Task: estimate the scalar-relativistic r2SCAN result for a single gas-phase pair of neutral Li and Ru atoms (lowest electronic state found, positive if the Ru end is positive).
Answer: dipole moment function μ(R) at R = 0.1 Å 0.91 D, dipole moment function μ(R) at R = 0.125 Å 0.93 D, dipole moment function μ(R) at R = 0.15 Å 0.93 D, dipole moment function μ(R) at R = 0.2 Å 0.95 D, dipole moment function μ(R) at R = 0.25 Å 1.04 D and dipole moment function μ(R) at R = 0.3 Å 1.16 D

Q: What does PBE0-D3(BJ) give for gaseous Si(OH)2?
A: The permanent dipole moment is 1.78 D, the energy of the highest occupied molecular orbital is -7.18 eV, the theoretical HOMO/LUMO gap, ΔEH-L is 5.95 eV, the vibrational zero-point energy is 74.1 kJ/mol, the standard absolute molar entropy, 298 K is 270 J/(mol K) and the harmonic vibrational frequency of the most intense IR band is 847 1/cm.